Q: What does r2SCAN meta-GGA give for a Ru interstitial defect in rhodium silicide [No. 62] (remark: not checked against measurements; it pushes an atom of Rh off its site)?
A: The solution energy of Ru relative to bulk Ru is 3.09 eV.